{"compound": "defect chalcopyrite HgAl₂S₄", "method": "derived from a search for surface states (r²SCAN)", "surface bandgap normalized to the bulk value (both with the slab's XC functional) [%]": 68}